Simulation summary

Crystal	System	Theory	Remark	Result
dissociation of adsorbed CH$_{3}$CH$_{2}$I into adsorbed CH$_{2}$CH$_{2}$I and H on Cl-precovered Ru(0001) (5.9 Cl atoms per nm²)	A = 1.02 nm²	rev-vdW-DF2	this method missed its lab check on clean surfaces' barriers; the barrier may be too high, as the path starts above the reactants' lowest state	energy barrier for the surface reaction from the adsorbed initial state 1.09 eV; reverse activation barrier from the separately adsorbed products 0.56 eV
reaction Mo(CH2CHCH2)Cp(CO)2* → MoCp(CO)2* + CH2CHCH2* on Mo(111)	-	optB88-vdW//rev-vdW-DF2	the same calculation in rev-vdW-DF2 missed its lab check; the barrier may be far too high, as the path may not begin at the reactant's lowest pose	energy barrier for the surface reaction from the adsorbed initial state 1.19 eV
reaction AlH2(acac)* → AlH(acac)* + H* on Al/Cu-terminated θ-CuAl2(101)	acac: acetylacetonate	optB88-vdW//rev-vdW-DF2	the same calculation in rev-vdW-DF2 missed its lab check; the surface itself rearranges	energy barrier for the surface reaction from the adsorbed initial state 0.21 eV; TS energy vs. gas-phase reactant -1.42 eV
splitting of adsorbed Ir(acac)(CO)$_{2}$ into Ir(acac)(CO)* and CO* on the (100) surface of iridium	acac: acetylacetonate	rev-vdW-DF2	this method missed its lab check; the barrier may be too low, as DFT didn't follow the whole path; it probably has a faster way to split	energy barrier for the surface reaction from the adsorbed initial state 0.07 eV; TS energy vs. gas-phase reactant -3.40 eV
reaction Rh(EtCp)(chd)* → Rh(cyclo[C(CHCH3)CHCHCHCH])(chd)* + H* on Rh(211)	chd: 1,3-cyclohexadiene	r²SCAN+rVV10//rev-vdW-DF2	the same calculation in rev-vdW-DF2 missed its lab check; an adsorbate's ring lies on the surface, and has nearly left its metal; the slab's lower magnetic state isn't used	energy barrier for the surface reaction from the adsorbed initial state 0.72 eV
elementary step NiCl$_{2}$* → NiCl* + Cl* over Al/Ni-terminated NiAl(110) with 12.8 Al adatoms per nm²	A = 0.94 nm²	rev-vdW-DF2	this method missed its lab check on clean surfaces' barriers; it may split as it lands	energy barrier for the surface reaction from the adsorbed initial state 0.62 eV
the reaction Al(dmap)Cl* → AlCl* + dmap* on Al-terminated Ni2Al3(10-11)	dmap: 1-dimethylamino-2-propoxide	RPBE//rev-vdW-DF2	DFT didn't follow the whole path	energy barrier for the surface reaction from the adsorbed initial state 1.29 eV
splitting of CH$_{3}$N(CH$_{3}$)CH$_{2}$CH$_{2}$NCH$_{2}$* into CH$_{3}$N(CH$_{3}$)CH$_{2}$CH$_{2}$N* + CH$_{2}$* on the mixed cobalt/silicon-terminated CoSi$_{2}$(110) surface	-	rev-vdW-DF2	this method missed its lab check	energy barrier for the surface reaction from the adsorbed initial state 0.78 eV; TS energy vs. gas-phase reactant -1.83 eV